DFT results

| formula | case | method | remark | anharmonic wavenumber (Morse estimate) [cm-1] |
|---|---|---|---|---|
| α-cristobalite SiO2(101) slab bearing 4.9 single silanols (≡Si-OH) per square nanometer of surface | band of the O-H stretch of weakly hydrogen-bonded OH bonded to Si (2 modes per cell) at the reacting site after the step O-HfCl3* + O → O-HfOCl2* + Cl (earlier: HfCl4 binds at O-H and loses Cl as HCl), cell covering 1.6 square nanometres | r²SCAN+rVV10 | such values missed their lab check in r2SCAN+rVV10; the product may have lower forms; rough for a hydrogen-bonded group | 3573 |